Calculated properties

Formula & Space group & Case & Functional & Remark & Result \\
\hline
β-Si$_{3}$N$_{4}$(0001) with surface densities of 6.0 nm⁻² for OH and 6.0 nm⁻² for NH & - & loss peak (mostly the O-H stretch of hydrogen-bonded OH bonded to Si) in the infrared difference spectrum (after less before, reacting groups only, field normal to the surface, 20 cm-1 line width) of the step O-H* + Hf(NMe2)4 → O-Hf(NMe2)3* + HNMe2, A$_{cell}$ = 1.5 nm² & r2SCAN+rVV10 & such values missed their lab check in r2SCAN+rVV10; the product may have lower forms & harmonic wavenumber 3610 cm-1 \\
clean AlN(10-10) slab & - & C atom (in C4H10Ga; bonded to 3 H and C; one of 2 alike) of reacted GaEt3 (split into C4H10Ga (on Al and N) and C2H5 (on Al)), at a coverage of 1.08/nm² & r2SCAN on r2SCAN+rVV10 geometries & other products may be lower & Bader charge of C (ground state) -0.01 e; Bader charge of C (with the core hole, counting its charge) -1.11 e; adsorbate's gain of Bader electrons with the core hole (which overstates the charge transfer) 0.18; range of the initial-state C 1s shifts over the like atoms (highest less lowest) 0.13 eV \\
GaSb(110) clean surface & - & reaction H2Se(g) → SeH* + H* (dissociative adsorption; SeH goes to the Ga atom and H to the Sb atom) at two bonded surface atoms (bare Ga and bare Sb), lateral cell area of 1.58 nm² & rev-vdW-DF2//r2SCAN+rVV10 & not checked against measurements & adsorption energy before reaction (negative if bound) -0.71 eV; reaction energy (from the separated reactants to the product) -0.79 eV \\
a-InZnO (In:Zn = 1:5) & - & O atom (neighbours Zn at 1.97 Å (which has 4 O), Zn at 1.98 Å (4 O), Zn at 2.00 Å (3 O), In at 2.14 Å (5 O); 3.66 Å from the defect) at an O vacancy (charge 0; the missing O was bonded to 1 In and 3 Zn; nearest metals Zn at 1.6 Å, Zn at 1.7 Å, In at 2.2 Å, Zn at 2.6 Å and Zn at 3.1 Å), smeared by 1 eV, energy axis anchored to the peak position measured for ZnO & r2SCAN with half a core hole & not checked against measurements; a learned potential made the glass & peak cross-section of the O K-edge absorption (1st of 4 peaks) 0.78 Mb; peak cross-section of the O K-edge absorption (2nd of 4 peaks) 1.03 Mb; peak cross-section of the O K-edge absorption (3rd of 4 peaks) 0.63 Mb; peak cross-section of the O K-edge absorption (4th of 4 peaks) 0.66 Mb \\
silicon (100) (clean p(2×2) buckled-dimer starting surface, added chlorine coverage 10.2 nm⁻²) & - & one impact of a neutral 35 eV Ar atom, incident along the surface normal, aim point 0.1 Å from the topmost Si, trajectory 1.85 Å from Cl (1.0 Å above the top) and 0.10 Å from a top Si, T = 0 K, depth measured down from the topmost host atom (negative above) & r2SCAN molecular dynamics & one trajectory, not a mean & depth of the projectile (at 1 fs) -4.20 Å; depth of the projectile (at 6 fs) -3.55 Å; depth of the projectile (at 11 fs) -2.90 Å; depth of the projectile (at 16.2 fs) -2.26 Å; depth of the projectile (at 22 fs) -1.62 Å; depth of the projectile (at 26.4 fs) -1.29 Å \\
aqueous conversion of [CuI2(H2O)3] (square pyramidal, doublet) to [CuI2(H2O)4] (octahedral, doublet) & - & liquid water as the balancing species & LC-ωPBE-D3(BJ)/SMD//B3LYP-D4 with no outer waters & not checked against measurements & standard Gibbs energy change at 25 °C 14.9 kJ/mol \\
Ni(PF$_{3}$)$_{3}$* dissociation to Ni(PF$_{3}$)$_{2}$* and PF$_{3}$* on the mixed Ni/Si termination of NiSi(010) (b < a < c setting) & - & - & harmonic transition-state theory on RPBE//rev-vdW-DF2 & the surface itself rearranges; may include a sideways shift of the top layer, which this method favours & log10 of the forward rate constant in s⁻¹ (200 °C) 5.1; log10 of the forward rate constant in s⁻¹ (300 °C) 6.3; log10 of the forward rate constant in s⁻¹ (400 °C) 7.2 \\
4H-carborundum & P6$_{3}$mc, No. 186 & pair made of an Al-on-Si substitution and a Be-on-Si substitution, 4H polytype, charge -1, spin 1, on the hexagonal site of Si and the hexagonal site of Si, about C1 symmetry & DFT-HSE06 & such values missed their lab check; the ground state is unsure; not corrected for spin contamination & zero-field splitting D (spin-spin part only) 2278 MHz; size of the zero-field splitting E (spin-spin part only) 315 MHz \\
the reaction CH3CH2CHC* → CH3CHCHC* + H* on Si/Ti-terminated C54-TiSi2(131) (axes a < b < c) & - & - & harmonic transition-state theory on r2SCAN+rVV10//rev-vdW-DF2 & the same calculation in rev-vdW-DF2 missed its lab check on barriers & log10 of the forward rate constant in s⁻¹ (200 °C) 10.1; log10 of the forward rate constant in s⁻¹ (300 °C) 10.7; log10 of the forward rate constant in s⁻¹ (400 °C) 11.1; log10 of the backward rate constant in s⁻¹ (300 °C, per site at unit coverages) 10.5 \\
vacuum-separated ZrO$_{2}$ (101) slab containing 6 cation planes and constructed from the tetragonal structure (space group P42/nmc) & - & 3.6 × 3.6 × 5.2 Å cell setting, bare surfaces, 2 Zr replaced by In in the topmost cation layer and 1 O removed from the slab per 45 Å² cell & one-shot HSE06 on r2SCAN+rVV10 orbitals and geometries & not checked against measurements & solution energy (taking up bixbyite In2O3 and giving off monoclinic ZrO2) 0.030 eV per In \\
gaseous PdCp2⁻ & - & doublet, rearranged, anion of: bis(cyclopentadienyl)palladium & ωB97X-D3(BJ) & - & shortest Pd-C distance 2.227 Å \\
reaction of BBr$_{2}$OH with H$_{2}$O to form BBr(OH)$_{2}$ and HBr in the gas phase & - & - & ωB97X-D3(BJ) & - & activation entropy at 298 K and 1 bar (from separated reactants, singlet path) -152.2 J/(mol K); zero-point contribution to the activation enthalpy (from separated reactants, singlet path) 0.5 kJ/mol \\
Ga on As's site near the interface of Al2O3 on In0.5Ga0.5As(110) & - & 9.1 Å into the In0.5Ga0.5As from interface 2, the lower (110) face of In0.5Ga0.5As against Al2O3, at a site bonded to 2 Ga + 2 In & TASK & one site in one model; one charge is only metastable; the same calculation in HSE06 missed its lab check & transition level above valence band of In0.5Ga0.5As (+2/+1) -0.46 eV; transition level above valence band of In0.5Ga0.5As (+1/0) -0.28 eV \\
interstitial hydrogen in amorphous indium tin zinc oxide (In:Sn:Zn = 1:1:1) & - & q = +1, O–H group with O–In = 2.15, 2.17 Å and H···O = 1.93 Å to the next O & DFT-r2SCAN & a learned potential made the glass; this method's wavenumbers just missed their lab check & harmonic O-H stretch wavenumber 3579 cm-1; O-H bond length 0.974 Å; Bader charge of H 0.60 e \\
NH$_{2}$ on Al/Co-terminated CoAl(110) with 3.3 preadsorbed I atoms/nm² & - & lateral cell area: 0.91 nm² & optB88-vdW//rev-vdW-DF2 & the same calculation in rev-vdW-DF2 missed its lab check on clean surfaces & formation energy (against NH3(g) and H2(g)) -0.79 eV; change in adsorption energy from the clean surface (positive if weaker) -0.13 eV \\
reaction ZrCp2Cl2* + AlI2* → ZrCp2Cl* + AlClI2* on Al-terminated D023-ZrAl3(110) & - & - & rev-vdW-DF2 & this method puts whole depositions too far uphill & reaction energy (each species adsorbed separately) -0.46 eV \\
amorphous phase of In-Ga-Zn-O with 2:1:1 cation stoichiometry & - & O atom (neighbours Ga at 1.89 Å (which has 3 O), Zn at 1.98 Å (4 O), In at 2.09 Å (5 O); 2.6 Å from the defect) at an O vacancy (charge 0; the missing O was bonded to 2 In and 1 Ga; nearest metals Ga at 1.6 Å, In at 1.7 Å, In at 2.2 Å, Zn at 3.8 Å and In at 3.9 Å), smeared by 1 eV, energy axis anchored to the peak position measured for ZnO & r2SCAN with a full core hole & such values missed their lab check; a learned potential made the glass & onset of the O K-edge absorption (where the cross-section reaches 0.25 Mb) 530.96 eV; centroid of the O K-edge absorption (over 528 to 548 eV) 538.40 eV; peak energy of the O K-edge absorption (1st of 4 peaks) 533.3 eV; peak energy of the O K-edge absorption (2nd of 4 peaks) 535.7 eV; peak energy of the O K-edge absorption (3rd of 4 peaks) 537.7 eV; peak energy of the O K-edge absorption (4th of 4 peaks) 541.5 eV \\
amorphous InGaZnO4 with 6.9 OH per nm² & - & reaction O-H* + O-AlMe(OiPr)* → (O)2Al(OiPr)* + CH4 (later ligand exchange; following O-H* + AlMe2(OiPr) → O-AlMe(OiPr)* + CH4; the grafted Al is bonded to two O of the surface), 1.16 nm² cell & r2SCAN+rVV10 & one patch of a glass that a learned potential made; the ligand first passes to the surface, so it's no direct exchange & zero-point correction to the activation barrier -0.03 eV \\
a-GaZnO (Ga:Zn = 1:1) & - & O atom (bonded to 1 Ga and 2 Zn; 3.25 Å from the defect) at interstitial H (charge -1; as a hydroxyl; nearest metals Zn at 2.2 Å, Zn at 2.3 Å, Zn at 2.4 Å, Zn at 2.5 Å and Zn at 2.8 Å) & HSE06 on r2SCAN geometries & such values missed their lab check; a learned potential made the glass; metals trap two of the electrons; includes a lasting rearrangement of the glass & quadrupole coupling C_Q of ¹⁷O 4.06 MHz \\
H atom in an interstitial position near the boundary between orthorhombic HfO$_{2}$(100) and amorphous SiO$_{2}$ & - & z = 2.8 Å into a-SiO$_{2}$ (z = 0 at interface 2), nearest bonded atoms 1 O at q = +1, 1 Hf and 1 Si at q = -1 & HISS & one site in one model; one charge is only metastable; its depth differs with its charge; the same calculation in HSE06 missed its lab check & transition level above valence band of orthorhombic HfO2 (+1/0) 6.98 eV \\
a-GaZnO (Ga:Zn = 5:1) & - & O atom (bonded to 2 Ga and 1 Zn; 2.65 Å from the defect) at an O vacancy (charge 0; the missing O was bonded to 2 Ga and 1 Zn; nearest metals Ga at 1.4 Å, Ga at 1.6 Å, Zn at 2.3 Å, Ga at 2.8 Å and Ga at 3.2 Å) & HSE06 on r2SCAN geometries & such values missed their lab check; a learned potential made the glass & quadrupole coupling C_Q of ¹⁷O 6.18 MHz \\
ordered In$_{0.5}$Ga$_{0.5}$As & - & As knock-on, CuAu-type ordered zinc blende, 2 Ga + 2 In nearest neighbours, 144-atom supercell, 0 K, PKA ≈3° from [1-1-1] and 66° from the nearest bond, impact parameter 2.3 Å to the As atom 3.7 Å ahead along the path, single trajectory at E$_{PKA}$ = 10.9 eV & r2SCAN molecular dynamics & - & distance of the struck atom from its site (at 7.28 fs) 0.38 Å; distance of the struck atom from its site (at 9.45 fs) 0.49 Å; distance of the struck atom from its site (at 13.89 fs) 0.72 Å; distance of the struck atom from its site (at 18.46 fs) 0.94 Å; distance of the struck atom from its site (at 27.96 fs) 1.39 Å; distance of the struck atom from its site (at 40.54 fs) 1.95 Å \\
the reaction CH3CH2OH* → CH3CHOH* + H* on Rh(111) precovered with 3.0 CH2CHCH2 per nm² & - & 1.01 nm² cell & rev-vdW-DF2 & - & C-H distance in the transition state (breaking bond) 1.57 Å; magnitude of the transition state's imaginary frequency (rigid slab) 827 cm-1; net Bader charge on the adsorbate in the transition state -0.03 e; zero-point correction to the forward barrier -0.16 eV \\
aqueous reaction Si(OH)$_{3}$-OH + HF$_{2}$⁻ (Si–O bond scission) & - & associative attack at 1 molar etchant, with 6 more water molecules included explicitly & ωB97M-V/SMD//B3LYP-D4 & this method missed its lab check; in ωB97M-V/SMD it lies below a neighboring minimum, so is no barrier from that side & Gibbs energy of the second transition state relative to the separated reactants (H transfer, 25 °C) 38.7 kJ/mol \\
reaction [Rh(H$_{2}$O)$_{6}$]³⁺ + C$_{6}$H$_{5}$N$_{3}$ ⇌ [Rh(C$_{6}$H$_{5}$N$_{3}$)(H$_{2}$O)$_{5}$]³⁺ + H$_{2}$O in aqueous solution & - & ligand, in any protonation state: benzotriazole & ωB97M-V/C-PCM//B3LYP-D4 with no outer waters & the same calculation in ωB97M-V/SMD missed its lab check & log10 of the binding constant at 25 °C 9.9 \\
free-standing defect-free h-BN monolayer with one Mn adatom, at 6% biaxial tensile strain & - & - & RPBE on r2SCAN+rVV10 geometries & not checked against measurements; assumes that the spin changes freely & barrier to pass through the sheet from where it lands 3.48 eV \\
a-InZnO (In:Zn = 2:1) & - & O atom (bonded to 4 In at 2.07 to 2.25 Å), non-defective cell, melt-quench realization 6 & HSE06 on r2SCAN geometries & such values missed their lab check; a learned potential made the glass & quadrupole coupling C_Q of ¹⁷O 2.30 MHz \\
gaseous MoCl4(NCMe) & - & name: (acetonitrile)tetrachloromolybdenum & G0W0@ωB97X-D3(BJ)//ωB97X-D3(BJ) & not checked against measurements & binding energy of occupied level 7 (counted from the highest, with levels of like energy grouped) 11.9 eV; binding energy of occupied level 8 (counted from the highest, with levels of like energy grouped) 12.2 eV; binding energy of occupied level 9 (counted from the highest, with levels of like energy grouped) 12.4 eV; binding energy of occupied level 10 (counted from the highest, with levels of like energy grouped) 12.7 eV; binding energy of occupied level 11 (counted from the highest, with levels of like energy grouped) 13.1 eV; binding energy of occupied level 12 (counted from the highest, with levels of like energy grouped) 13.4 eV \\
polar orthorhombic (Pca21) HfO2 with Sr on 6.25% of the cation sites and Mo on 6.25% of the cation sites & - & stress-free, one quasi-random Hf28Sr2Mo2O64 cell, single domain, axis 1 the long one and 3 along the polarization as counted from fluorite & DFT-r2SCAN & not checked against measurements & piezoelectric constant e33 -1.90 C/m²; piezoelectric constant e31 -3.28 C/m²; piezoelectric constant e32 -2.04 C/m²; piezoelectric constant e15 -0.42 C/m²; piezoelectric constant e24 0.65 C/m² \\
SiH3SiH2 adsorbed on Si-terminated CoSi2(111) precovered with 2.7 Me-amd per nm² & - & 1.49 nm² cell, Me-amd: N,N'-dimethylacetamidinate & r2SCAN+rVV10//rev-vdW-DF2 & the same calculation in rev-vdW-DF2 missed its lab check on clean surfaces; the layer rearranges into a higher form than its reference, and a lower one may exist; a bond is so stretched that an adsorbate may be little more than its pieces; the layer has a lower arrangement that the search missed; the clean surface was searched harder than the layer; the clean surface's cell may differ in width & change in adsorption energy from the clean surface (positive if weaker) 1.23 eV \\
rhodium aluminide & Pm-3m, No. 221 & Ge-on-Rh substitution, rich limits from the elemental reference phases or the onset of spontaneous vacancy formation, neglecting secondary compound phases & PBEsol on r2SCAN geometries & not checked against measurements & solution energy (Rh-rich, Ge from bulk Ge) 3.55 eV; solution energy (Al-rich, Ge from bulk Ge) 1.61 eV \\
fluorinated monoclinic HfO2(-111), with 18.3 F per nm² & - & O atom (bonded to C and Si, and to Hf of the surface; one of 2 alike) of intact adsorbed Si(OEt)4, coverage 0.76 per nm² & r2SCAN on r2SCAN+rVV10 geometries & the surface is metastable, as it has a lower form; a bond of the surface opens & Bader charge of O (ground state) -1.37 e; Bader charge of O (with the core hole, counting its charge) -0.80 e; adsorbate's gain of Bader electrons with the core hole (which overstates the charge transfer) 0.11; range of the initial-state O 1s shifts over the like atoms (highest less lowest) 0.11 eV \\